DFT-r2SCAN run on BeCdS2 in I-42d finished: optical dielectric constant = 5.37, lattice contribution to the static dielectric constant = 3.54, refractive index = 2.32, double refraction = 0.086, optical reflectivity at photon energies below Eg = 0.158, high-frequency polarizability α∞ = 10.8 Å³ per formula unit
DFT-r2SCAN run on SrTiO3 in R-3c (remark: has imaginary modes) finished: optical dielectric constant = 5.65, refractive index = 2.38, double refraction = 0.004, optical reflectivity at photon energies below Eg = 0.166, high-frequency polarizability α∞ = 8.64 Å³ per formula unit, highest LO frequency of the IR-active modes = 768 cm-1 [lab value: SrTiO3 (Pm-3m): electronic permittivity 6.1 (from refractive index squared), refractive index 2.409 (single crystal, at 589 nm, Verneuil boule); SrTiO3 (phase not stated): size of the birefringence 0.001 (single crystal, 99% 18O-substituted, ferroelectric, approximate low-temperature maximum, zero field, rotating analyzer)]